Computed values

Compound & Symmetry & Functional & Enthalpy of formation [eV per atom] \\
\hline
CsNaTcO4 & I-4 & r²SCAN+rVV10 & -1.77 \\
AgNi$_{4}$Se$_{8}$ (silver nickel selenide) & F-43m, cubic & r²SCAN & -0.27 \\
YCo$_{5}$P$_{3}$ (yttrium cobalt phosphide) & Cmcm, orthorhombic & r²SCAN & -0.70 \\
CsRb$_{2}$MgF$_{5}$ (cesium rubidium magnesium fluoride) & Immm, orthorhombic & r²SCAN & -3.24 \\
Sr-Pd-Sn compound SrPd$_{4}$Sn$_{12}$ & Im-3, cubic & r²SCAN & -0.32 \\
Tc-Os compound TcOs & P-6m2, hexagonal & r²SCAN & -0.09 \\
K$_{2}$TlCu$_{2}$Cl$_{7}$ (potassium thallium copper chloride) & I4/mmm, tetragonal & r²SCAN+rVV10 & -1.38 \\
Nb$_{2}$MoSb (niobium molybdenum antimonide) & Ama2, orthorhombic & r²SCAN & -0.26 \\
Zr-Ru compound Zr$_{2}$Ru & Cmcm, orthorhombic & r²SCAN & -0.45 \\
Li$_{4}$TbY$_{3}$S$_{8}$ (lithium terbium yttrium sulfide) & R-3m, rhombohedral & r²SCAN & -2.12 \\
Ce2Tc2Si2C & C2/m & r²SCAN & -0.68 \\
CsSr$_{2}$YBr$_{8}$ (cesium strontium yttrium bromide) & P2/m, monoclinic & r²SCAN+rVV10 & -2.20 \\
Ge1 S2 Sc3 & P-3m1, trigonal & r²SCAN & -1.71 \\
SrNiPdSi$_{2}$ (strontium nickel palladium silicide) & I-4m2, tetragonal & r²SCAN & -0.63 \\
Tl$_{2}$InPuCl$_{8}$ (thallium indium plutonium chloride) & P2/m, monoclinic & r²SCAN+rVV10 & -1.67 \\
Cl2 Pb2 S1 & P-3m1, trigonal & r²SCAN+rVV10 & -1.08 \\